First-principles data

YTiNi4Ga2 (P-6m2) by PBEsol (remark: without LO-TO splitting) → highest optical phonon frequency at Γ 264 1/cm
Cd3Zn2Se4Te (Cm) by PBEsol (remark: without LO-TO splitting) → highest optical phonon frequency at Γ 214 1/cm
YAl2CNO (R-3m), on the lattice of ScAl2CNO by MACE-MPA-0 (machine-learned potential) (remark: without LO-TO splitting) → highest optical phonon frequency at Γ 795 1/cm
In3NAs2 (P3m1) by r2SCAN (remark: without LO-TO splitting) → highest optical phonon frequency at Γ 495 1/cm
Ti4TaAg3Al2 (P4mm) by MACE-MPA-0 (machine-learned potential) (remark: without LO-TO splitting) → highest optical phonon frequency at Γ 316 1/cm
Mg2Si2P3As (C2) by PBEsol (remark: without LO-TO splitting) → highest optical phonon frequency at Γ 474 1/cm
CaPbSO6 (P312) by HISS+SOC (remark: without LO-TO splitting) → highest optical phonon frequency at Γ 800 1/cm
germanium disulfide (Ibam) by PET-OMAD-S+D3(BJ) (machine-learned potential) (remark: doubtful: it relaxed to a cell whose proportions differ from the given one's by over 8%; without LO-TO splitting) → highest optical phonon frequency at Γ 447 1/cm
SrBi2ZrO6 (R3) by PBEsol (remark: without LO-TO splitting) → highest optical phonon frequency at Γ 604 1/cm
LiSnAs (P63mc) by PBEsol (remark: without LO-TO splitting) → highest optical phonon frequency at Γ 266 1/cm
As4S3O (P1) by rVV10 (remark: without LO-TO splitting) → highest optical phonon frequency at Γ 470 1/cm
In2AlP2As (I-4m2) by GFN1-xTB (tight binding) (remark: without LO-TO splitting) → highest optical phonon frequency at Γ 364 1/cm